Computed values

| compound | space group | case | functional | remark | result |
|---|---|---|---|---|---|
| tetragonal Pt-Ni-Cu compound Pt3Ni2Cu | P4/mmm | - | r²SCAN | doubtful; without LO-TO splitting | highest optical phonon frequency at Γ 245 cm^-1 |
| Ag2Cu2Al5In3 | Fmm2 | - | LDA | - | electronic DOS in a window of about ±0.4 eV centered on the Fermi energy 0.316 states/eV per atom |
| orthorhombic Ge2N2O | Imm2 | under biaxial strain of -0.8% in the (001) plane | SCAN0 | - | theoretical smallest direct gap 5.676 eV |
| hexagonal Ti4InC2Se | P-6m2 | - | HSE06 | - | formation energy from the elements -1.03 eV per atom |
| rhombohedral yttrium aluminum nitride (Y4Al3N7) | R3m | - | PBEsol | - | mean atomic volume 11.7 Å3/atom |
| monoclinic Te2AsPI2 | Pm | - | HSE06+D3 | - | mean atomic volume 30.6 Å3/atom |
| tetragonal silver copper indium telluride (AgCuIn2Te4) | I-4 | pressure: 3 GPa | HSE06 | - | mean atomic volume 30.5 Å3/atom |
| tetragonal lanthanum nickel oxide (La2NiO2) | I4/mmm | - | r²SCAN | doubtful: the cell's symmetry or starting geometry may have kept it from a lower structure | formation energy from the elements -2.26 eV per atom |